Simulation summary

ωB97M-V//ωB97X-D3(BJ) run on gaseous Ir(Me-amd)(CO)2, name: dicarbonyl(N,N'-dimethylacetamidinato)iridium (remark: not checked against measurements) finished: vertical ionization energy = 7.55 eV, adiabatic ionisation energy = 7.26 eV, EA (adiabatic) = 0.05 eV, anion vertical detachment energy = 0.81 eV
ωB97M-V//ωB97X-D3(BJ) run on gaseous ScH3, name: scandium trihydride (remark: not checked against measurements) finished: vertical ionization energy = 10.10 eV, AIE (cation rearranges) = 7.25 eV, vertical electron affinity = 0.63 eV, EA (adiabatic) = 0.90 eV, anion vertical detachment energy = 1.12 eV
ωB97M-V//ωB97X-D3(BJ) run on gaseous chd, name: 1,3-cyclohexadiene finished: vertical ionization energy = 8.20 eV, adiabatic ionisation energy = 7.93 eV
CCSD(T)//ωB97X-D3(BJ) run on gaseous Pb(OH)2, name: dihydroxolead (remark: not checked against measurements) finished: vertical ionization energy = 10.11 eV, adiabatic ionisation energy = 9.64 eV, vertical electron affinity = 0.46 eV, EA (adiabatic) = 0.72 eV, anion vertical detachment energy = 0.99 eV
CCSD(T)//ωB97X-D3(BJ) run on gaseous GaCl, name: gallium monochloride finished: vertical ionization energy = 10.03 eV
B2GP-PLYP-D3(BJ)//ωB97X-D3(BJ) run on gaseous WF2Cl2, name: dichlorodifluorotungsten (remark: not checked against measurements) finished: vertical ionization energy = 8.50 eV, adiabatic ionisation energy = 8.11 eV, EA (adiabatic) = 2.53 eV, anion vertical detachment energy = 2.91 eV
PBE0-D3(BJ)//ωB97X-D3(BJ) run on gaseous Ta(NtBu)(NH2)3, name: triamido(tert-butylimido)tantalum (remark: not checked against measurements) finished: vertical ionization energy = 8.23 eV, adiabatic ionisation energy = 7.48 eV
B2GP-PLYP-D3(BJ)//ωB97X-D3(BJ) run on gaseous Ru(CO)(PF3), name: carbonyl(trifluorophosphine)ruthenium (remark: not checked against measurements; a ground state's spin is unsure) finished: vertical ionization energy = 7.90 eV, adiabatic ionisation energy = 7.65 eV, EA (adiabatic) = 1.65 eV
PBE0-D3(BJ)//ωB97X-D3(BJ) run on gaseous SiF2(NEtMe), name: (ethylmethylamido)difluorosilicon (remark: not checked against measurements) finished: vertical ionization energy = 8.13 eV, adiabatic ionisation energy = 7.11 eV, vertical electron affinity = 0.78 eV, EA (adiabatic) = 1.65 eV, anion vertical detachment energy = 2.53 eV
ωB97M-V//ωB97X-D3(BJ) run on gaseous PtOF2, name: difluorooxoplatinum (remark: not checked against measurements) finished: vertical ionization energy = 11.65 eV, adiabatic ionisation energy = 11.00 eV, vertical electron affinity = 3.37 eV, EA (adiabatic) = 3.88 eV, anion vertical detachment energy = 4.23 eV
ωB97M-V//ωB97X-D3(BJ) run on gaseous SiMeBr2, name: dibromo(methyl)silicon (remark: not checked against measurements) finished: vertical ionization energy = 8.16 eV, adiabatic ionisation energy = 7.05 eV, vertical electron affinity = 1.56 eV, EA (adiabatic) = 2.49 eV, anion vertical detachment energy = 3.19 eV
PBE0-D3(BJ)//ωB97X-D3(BJ) run on gaseous Pt(OH)2, name: dihydroxoplatinum (remark: not checked against measurements; a ground state's spin is unsure) finished: vertical ionization energy = 9.63 eV, adiabatic ionisation energy = 9.54 eV, vertical electron affinity = 2.14 eV, EA (adiabatic) = 2.38 eV